| crystal | symmetry | case | theory | remark | largest spin moment on one atom [μB] |
|---|---|---|---|---|---|
| Ru6CoNi3 | P4mm | -1.2% biaxial strain in the (001) plane | GGA-PBEsol | doubtful | 0.732 |